First-principles data

* AsSb [R3m], neutral missing As atom (v_{As}), 32-atom cell, As-rich: PBEsol defect formation enthalpy ΔH_f 1.44 eV